When Rh at an Ta site in a-Ta36Si14N50 (mean over sites) is calculated with RPBE on r²SCAN geometries (remark: not checked against measurements; a learned potential made the glass; only 1 site gave a value), the substitution energy (against bulk Rh and bulk Ta) is 1.07 eV.

We ran r²SCAN+rVV10 on rescaled rev-vdW-DF2 geometries on substitutional S at the Ir site 0.6 Å below the Si-terminated IrSi(011) surface (axes b < a < c, S relaxes off the site) (remark: the same calculation in rev-vdW-DF2 missed its lab check on pure metals) and found that its substitution energy (S taken from gaseous H2S minus H2, Ir returned to solid Ir) is 0.34 eV.

When a single Sn-for-Rh substitution 2.3 Å under the mixed Al–Rh termination of RhAl(110) is calculated with BEEF-vdW on rescaled rev-vdW-DF2 geometries (remark: the same calculation in rev-vdW-DF2 missed its lab check on pure metals; metastable, as a structure with a displaced host atom lies over 1 eV lower), the substitution energy (Sn taken from solid α-Sn, Rh returned to solid Rh) is 3.50 eV and the segregation energy (from the like site 4.3 Å deep, negative if this site is favored) is -0.99 eV.

When Mg in place of one Ru atom 0.7 Å below the Ru(10-10) surface is calculated with BEEF-vdW on rescaled rev-vdW-DF2 geometries (remark: the same calculation in rev-vdW-DF2 missed its lab check on pure metals), the substitution energy (Mg taken from solid Mg, Ru returned to solid Ru) is -0.46 eV and the segregation energy (from the like site 4.6 Å deep, negative if this site is favored) is -1.03 eV.

When Pt substituting for one Ti atom 4.2 Å beneath the Si-terminated (021) surface of C49-TiSi2 (axes a < c < b) is calculated with RPBE on rescaled rev-vdW-DF2 geometries (remark: the same calculation in rev-vdW-DF2 missed its lab check on pure metals; the real surface would probably be partly covered by its own adatoms), the substitution energy (Pt taken from solid Pt, Ti returned to solid Ti) is 2.39 eV and the segregation energy (from the like site 4.5 Å deep, negative if this site is favored) is 0.15 eV.

We ran r²SCAN+rVV10 on rescaled rev-vdW-DF2 geometries on one Sb atom in W(110) (substitutional site, top surface layer) (remark: the same calculation in rev-vdW-DF2 missed its lab check on pure metals) and found that its substitution energy (Sb taken from gaseous SbH3 minus 3/2 H2, W returned to solid W) is -2.93 eV and its segregation energy (from the like site 4.4 Å deep, negative if this site is favored) is -3.70 eV.

When a single Ni_Si defect 3.1 Å beneath the Si-terminated PtSi(011) surface (axes b < a < c, Ni relaxes off the site) is calculated with r²SCAN+rVV10 on rescaled rev-vdW-DF2 geometries (remark: the same calculation in rev-vdW-DF2 missed its lab check on pure metals), the substitution energy (Ni taken from ferromagnetic solid Ni, Si returned to solid Si) is 1.07 eV and the segregation energy (from the like site 5.1 Å deep, negative if this site is favored) is 0.06 eV.

We ran RPBE on rescaled rev-vdW-DF2 geometries on one N atom filling a monovacancy 1.2 Å beneath the Rh(110) surface (N relaxes off the site) (remark: the same calculation in rev-vdW-DF2 missed its lab check on pure metals; metastable, as a structure with a displaced host atom lies lower) and found that its substitution energy (N taken from gaseous NH3 minus 3/2 H2, Rh returned to solid Rh) is 2.02 eV and its segregation energy (from the like site 5.2 Å deep, negative if this site is favored) is -1.53 eV.

When As in place of one Mo atom 1.2 Å below the Si-terminated hexagonal MoSi2(10-11) surface (As relaxes off the site) is calculated with RPBE on rescaled rev-vdW-DF2 geometries (remark: the same calculation in rev-vdW-DF2 missed its lab check on pure metals; a host atom moved far off its site; metastable, as the impurity lies lower away from the site), the substitution energy (As taken from gaseous AsH3 minus 3/2 H2, Mo returned to solid Mo) is 1.23 eV and the segregation energy (from the like site 4.6 Å deep, negative if this site is favored) is -3.14 eV.

We ran r²SCAN+rVV10 on rescaled rev-vdW-DF2 geometries on F in place of one Ni atom 1.4 Å below the Al-terminated NiAl(100) surface (F relaxes off the site) (remark: the same calculation in rev-vdW-DF2 missed its lab check on pure metals; the clean slab may be magnetic; metastable, as the impurity lies over 1 eV lower away from the site) and found that its substitution energy (F taken from gaseous HF minus ½ H2, Ni returned to ferromagnetic solid Ni) is 1.57 eV.

We ran r²SCAN+rVV10 on rescaled rev-vdW-DF2 geometries on a single As-for-Al substitution in the surface plane of Al3Sc(111) with mixed Al/Sc termination (remark: the same calculation in rev-vdW-DF2 missed its lab check on pure metals; run without spin, though it may be magnetic) and found that its substitution energy (As taken from gaseous AsH3 minus 3/2 H2, Al returned to solid Al) is -1.66 eV and its segregation energy (from the like site 4.9 Å deep, negative if this site is favored) is -1.00 eV.

When substitutional B at the Nb site 0.7 Å below the Si-terminated NbSi2(10-12) surface (B relaxes off the site) is calculated with RPBE on rescaled rev-vdW-DF2 geometries (remark: the same calculation in rev-vdW-DF2 missed its lab check on pure metals; metastable, as the impurity lies over 1 eV lower away from the site), the substitution energy (B taken from gaseous BH3 minus 3/2 H2, Nb returned to solid Nb) is 2.39 eV.

We ran r²SCAN+rVV10 on rescaled rev-vdW-DF2 geometries on one Mg atom filling a monovacancy 4.5 Å beneath the Ti(0001) surface (remark: the same calculation in rev-vdW-DF2 missed its lab check on pure metals; magnetic, but relaxed without spin) and found that its substitution energy (Mg taken from solid Mg, Ti returned to solid Ti) is 0.46 eV.

When one C atom filling a monovacancy 3.9 Å beneath the Pd(100) surface (C relaxes off the site) is calculated with RPBE on rescaled rev-vdW-DF2 geometries (remark: the same calculation in rev-vdW-DF2 missed its lab check on pure metals), the substitution energy (C taken from gaseous CH4 minus 2 H2, Pd returned to solid Pd) is 2.52 eV.

We ran rev-vdW-DF2 on Ga in place of one Si atom 0.5 Å below the Si-terminated tetragonal WSi2(112) surface (remark: this method missed its lab check on pure metals) and found that its substitution energy (Ga taken from gaseous GaH3 minus 3/2 H2, Si returned to solid Si) is -1.45 eV and its segregation energy (from the like site 4.4 Å deep, negative if this site is favored) is -0.61 eV.

When a single Nb-for-Si substitution 3.0 Å under the mixed Co–Si termination of CoSi(100) is calculated with RPBE on rescaled rev-vdW-DF2 geometries (remark: the same calculation in rev-vdW-DF2 missed its lab check on pure metals; the clean slab may be magnetic), the substitution energy (Nb taken from solid Nb, Si returned to solid Si) is 1.28 eV.